Simulation summary

Task: estimate the PBEsol result for MoGe2C3 [P6_3mc].
Answer: volume 12.2 Å³ per atom